Computed values

* Bi2O2Se (space group I4/mmm): r²SCAN principal component of the electric field gradient at the bismuth site -14.1 ×10²¹ V/m², bismuth electric field gradient (EFG) asymmetry parameter 0.00, magnitude of the Bi quadrupole coupling constant 144 MHz, frequency of the uppermost Bi NQR line 24.0 MHz, principal component of the electric field gradient at the oxygen site 0.073 ×10²¹ V/m², oxygen electric field gradient (EFG) asymmetry parameter 0.00